Calculated properties

1. CaThAs₂O₈ (I-4m2): DFT (r2SCAN) net magnetic moment 0.00 μB per atom